We ran r2SCAN+rVV10 on the band of the symmetric C-H stretch of CH3 bonded to N (2 modes per cell) at the reacting site before the step O-H* + O-SiMe2(NMe2)* → (O)2SiMe2* + HNMe2 (earlier: SiMe2(NMe2)2 binds at O-H and loses NMe2 as HNMe2) on hydroxylated α-Al2O3(0001) surface with 15.3 bridging OH groups per nm² (1.4 nm² cell) and found that its avg. bond length (stretching bonds) is 1.101 Å and its Cartesian IFC between the bonded atoms in the bond direction is 27.5 eV/Å².
We ran HSE06 on r2SCAN geometries on an O atom (bonded to 3 Ga; 3.89 Å from the defect) at interstitial H (charge -1; as H on metal; nearest metals Ga at 1.7 Å, Ga at 1.9 Å, Ga at 2.8 Å, Ga at 3.2 Å and Ga at 3.3 Å) in glassy Ga2O3 (remark: such values missed their lab check; a learned potential made the glass; usually not the lowest form at this charge) and found that its ¹⁷O quadrupolar coupling constant C_Q is 4.45 MHz.
We ran HSE06 hybrid DFT on an O vacancy with 2 neighboring O replaced by 2 N, near the a-Al2O3/a-In3GaZn2O8 interface (0.4 Å into the amorphous In3GaZn2O8 from interface 1) (remark: one site in one model; shallow levels aren't counted; involves a charge at which two N have bonded as N2 or its anion; includes a wider rearrangement of the stack) and found that its q(EF = E_VBM), a-In3GaZn2O8 is 6 e.
When an Ag dopant on an In site in InSb is calculated with DD-RSH-CAM (remark: a further charge may be stable; a charge may not be stable; this method missed its lab check), the lower end of the stable charge-state range is -2 e.
When an ordered monolayer of the phosphonic acid C11H25O3P (R-PO(OH)2 → RPO3H* + ½ H2, R = undecyl) on clean Ni(111) (4.81 molecules per nm², 1 per cell) is calculated with rev-vdW-DF2 (remark: not checked against measurements; uncertain by about 0.2 μB), the adsorption-induced change in the spin magnetic moment of the ferromagnetic slab is 0.2 μB per molecule.
When the gas-phase reaction between SiH2I2 and GeH2 yielding the insertion product GeH2ISiH2I is calculated with collision theory for hard spheres 5 Å across (remark: not checked against measurements; no saddle was found, and the real rate may be far lower; may be far slower at low pressure), the upper bound on log10(k∞/cm³ molecule⁻¹ s⁻¹) at 100 °C is -9.5, the upper bound on log10(k∞/cm³ molecule⁻¹ s⁻¹) at 200 °C is -9.5, the upper bound on log10(k∞/cm³ molecule⁻¹ s⁻¹) at 300 °C is -9.4 and the upper bound on log10(k∞/cm³ molecule⁻¹ s⁻¹) at 400 °C is -9.4.
When an O atom (bonded to Mo) of intact adsorbed MoO2Cl2 on (-111) face of monoclinic-phase HfO2 hydroxylated to 2.3 terminal and 2.3 bridging OH nm⁻² with 2.3 coadsorbed H2O nm⁻² (coverage 0.76 per nm²) is calculated with PBEsol ΔSCF on r2SCAN+rVV10 geometries (remark: its lab check passed, but had no case like this; a bond of the surface opens), the O 1s BE (vs. E_vac of the adsorbate-free surface, one-point calibration to experiment) is 535.97 eV and the O 1s chemical shift referenced to the substrate's own O 1s line is 1.09 eV.
We ran TASK on a Ge vacancy near the GeO2/Ge(001) interface (3.5 Å into the Ge from interface 1, at a site bonded to 4 Ge) (remark: one site in one model; one charge is only metastable; the same calculation in HSE06 missed its lab check) and found that its -3/-4 trap level above the germanium valence band edge is 1.01 eV.
When dissociation of adsorbed Rh(hfac)(CO)2 into adsorbed Rh(hfac)(CO) and adsorbed CO on Rh(111) carrying 7.6 preadsorbed O atoms per nm² (1.57 nm² cell, hfac: hexafluoroacetylacetonate) is calculated with rev-vdW-DF2 (remark: this method missed its lab check on clean surfaces' barriers; the layer has a lower arrangement that the search missed; the layer rearranges into a higher form than its reference, and a lower one may exist; the search may have missed a lower arrangement of the layer), the apparent activation barrier, referenced to the gas-phase reactant is -1.39 eV and the transition-state destabilisation relative to the clean surface, both energies referenced to the gas (positive = less stable) is 1.60 eV.
We ran r2SCAN meta-GGA on a Ga atom (with a share of the trapped electrons; neighbours O at 1.83, 1.86 and 1.91 Å; nearest metal In at 2.64 Å; 3.37 Å from the defect) at interstitial H (charge -1; as a hydroxyl; nearest metals In at 2.6 Å, In at 2.8 Å, In at 2.8 Å, In at 2.8 Å and Ga at 2.8 Å) in amorphous ternary oxide containing indium and gallium in a mole ratio of 2 to 1 (remark: a learned potential made the glass; metals trap two of the electrons, and in HSE06 such forms are almost never as stable as charge +1; includes a lasting rearrangement of the glass) and found that its change in s-orbital occupation in the atomic sphere relative to the same atom in the defect-free structure is 0.07.
We ran rev-vdW-DF2 on H abstraction from the hfac ligand, Ir(hfac)(CO)2* → Ir(CF3C(O)CC(CF3)O)(CO)2* + H*, on Al-covered Ir(211) (4.4 nm⁻²) (1.82 nm² cell, hfac: hexafluoroacetylacetonate) (remark: this method missed its lab check on clean surfaces' barriers; the barrier may be too high, as the path starts above the reactants' lowest state; the clean surface's value is doubtful) and found that its transition-state destabilisation relative to the clean surface, both energies referenced to the gas (positive = less stable) is -1.46 eV.
We ran HSE06 hybrid DFT on an H-containing Si vacancy near the interface of Si3N4 on (001) Si (1.2 Å into the Si from interface 1) (remark: one site in one model) and found that its net spin moment, q = -3 is 0.00 μB, its length of the shortest bond formed by the H atom, with Si, charge state -3 is 1.481 Å and its intrinsic atomic orbital charge, H atom, q = -3 is -0.01 e.